Q: What does r2SCAN+rVV10 give for Sn2MgCs3Cl9 (P-3m1)?
A: The me* is 0.50 mₑ.

Q: What does r²SCAN give for Ni2CaSb2 (I4/mmm)?
A: The bare Drude plasma energy is 4.82 eV, the smallest principal Drude plasma energy ħω_p is 4.40 eV, the energy of the lowest plasmon mode is 15.00 eV, the solar absorptance αs (opaque) is 48 %, the light transmittance τv of a 10 nm layer is 34 % and the spectral extent of optical hyperbolicity is 0.00 eV.

Q: What does r²SCAN give for Sn3Au4MgBa2 (P-4m2)?
A: The closest Au–Sn contact distance is 2.77 Å, the closest Mg–Au contact distance is 2.78 Å and the closest Ba–Au contact distance is 3.61 Å.

Task: estimate the r²SCAN result for CmAuAl4Ge2 (R-3m).
Answer: average interband ε₂ between 800 and 2500 nm 15

Q: What does r2SCAN+rVV10 give for Ag2Ba2TeSe2 (C2/m)?
A: The silver 4d occupation number per atom is 9.9, the VBM-referenced center of mass of the occupied Ag 4d partial DOS is -3.66 eV, the barium 5p occupation number per atom is 6.0, the VBM-referenced center of mass of the occupied Ba 5p partial DOS is -12.64 eV, the tellurium 5s occupation number per atom is 1.8 and the VBM-referenced center of mass of the occupied Te 5s partial DOS is -9.97 eV.

Task: estimate the r²SCAN result for Cu5Si2S7 (C2).
Answer: average Bader volume of Cu 13.2 Å³, average Bader volume of Si 6.3 Å³ and average Bader volume of S 23.6 Å³

Task: estimate the HSE06 result for YMnCrO5 (P21/c).
Answer: calculated smallest direct band-gap energy Eg,dir 1.74 eV

Task: estimate the r²SCAN result for SiO2 (C2/m).
Answer: hole effective mass at 4° from the c axis 3.9 mₑ, hole effective mass at 4° from the a* axis 8.3 mₑ and m*h,b 30 mₑ

Q: What does r²SCAN give for Pt5NiSc4 (C2/m)?
A: The volume-normalized absorption cross section of a small nanosphere in water (400–700 nm) is 15 μm²/μm³ and the volume-normalized absorption cross section of a small nanosphere in water (700–1350 nm) is 5.5 μm²/μm³.

Task: estimate the r2SCAN+rVV10 result for SiAsS3 (C2/m).
Answer: electron effective mass at 3° from the a axis 0.34 mₑ, electron effective mass along b 2.9 mₑ and electron effective mass in a direction tilted 3 degrees from the perpendicular to the ab plane 3.4 mₑ

Q: What does r2SCAN+rVV10 give for Rb4K2BiAs (P-6m2)?
A: The average Bader volume of Rb is 35.4 Å³, the average Bader volume of K is 28.2 Å³, the average Bader volume of Bi is 80.2 Å³ and the average Bader volume of As is 69.2 Å³.

Task: estimate the r2SCAN+U result for Li4Ni3SbP4O16 (Pm).
Answer: total spin magnetic moment with spin-orbit coupling 1.00 μB per formula unit